[r2SCAN+D3(BJ)] Nb2Ti2Se5Te3 (Pm): mean density of states in a window of roughly ±0.4 eV centred on EF = 0.503 states/eV per atom
[PBEsol] orthorhombic TaHf (#65): mean density of states in a window of roughly ±0.4 eV centred on EF = 1.576 states/eV per atom
[optB86b-vdW] Pb3Ge13 (P3m1), at 4 GPa: mean density of states in a window of roughly ±0.4 eV centred on EF = 0.170 states/eV per atom
[PBE] In8N7Sb (Cm): mean density of states in a window of roughly ±0.4 eV centred on EF = 0.089 states/eV per atom
[LDA] rhombohedral Mn2OS (#166), antiferromagnetic order between adjacent (10-10) planes: mean density of states in a window of roughly ±0.4 eV centred on EF = 0.489 states/eV per atom, largest atomic spin magnetic moment = 4.252 μB, E − EFM (FM-initialized reference) = 6.60 meV per Mn atom
[PBE] cubic Cu8Ni3Co (#221): mean density of states in a window of roughly ±0.4 eV centred on EF = 0.878 states/eV per atom, spin polarisation of the electronic states near the Fermi level = -25.02 %, largest atomic spin magnetic moment = 1.625 μB
[r2SCAN] orthorhombic Nb2HfPb3O9 (#65): mean density of states in a window of roughly ±0.4 eV centred on EF = 0.302 states/eV per atom
[PBE] trigonal W4Ta2CN5 (#156): mean density of states in a window of roughly ±0.4 eV centred on EF = 0.366 states/eV per atom
[AM05] PtNi4CuAl6 (Pm), +1.5% uniaxial strain along [010]: mean density of states in a window of roughly ±0.4 eV centred on EF = 0.330 states/eV per atom
[r2SCAN+D4] monoclinic B2NAs (#6), [001]–[010] shear strain: +3%: mean density of states in a window of roughly ±0.4 eV centred on EF = 0.111 states/eV per atom
[PBEsol] trigonal Co9WTaTi (#156), uniaxial strain ∥ [0001]: +2.4%, transverse dimensions constant: mean density of states in a window of roughly ±0.4 eV centred on EF = 1.119 states/eV per atom, energy difference ΔE with respect to the unstrained lattice = 9.983 meV per atom, longitudinal stress in uniaxial tension (+) or compression (−) = 11.80 GPa
[LDA] Mn4Ni3Pd (Im-3m), +2% biaxial strain in the (111) plane: mean density of states in a window of roughly ±0.4 eV centred on EF = 0.871 states/eV per atom, largest atomic spin magnetic moment = 3.135 μB, energy difference ΔE with respect to the unstrained lattice = 10.68 meV per atom, average in-plane stress (σxx + σyy)/2 (tensile > 0) = 7.506 GPa
[LDA] trigonal As2PCl (#156), constrained to the As2PBr lattice: mean density of states in a window of roughly ±0.4 eV centred on EF = 0.376 states/eV per atom
[r2SCAN+D3(BJ)] monoclinic MoW2NbS5Te3 (#6), -2% isotropic strain within the (001) plane: mean density of states in a window of roughly ±0.4 eV centred on EF = 0.358 states/eV per atom, energy difference ΔE with respect to the unstrained lattice = 10.16 meV per atom, average in-plane stress (σxx + σyy)/2 (tensile > 0) = -3.743 GPa
[SCAN] monoclinic Ga2MgLi (#10): mean density of states in a window of roughly ±0.4 eV centred on EF = 0.297 states/eV per atom
[WC] monoclinic WRuTiN3 (#6): mean density of states in a window of roughly ±0.4 eV centred on EF = 0.435 states/eV per atom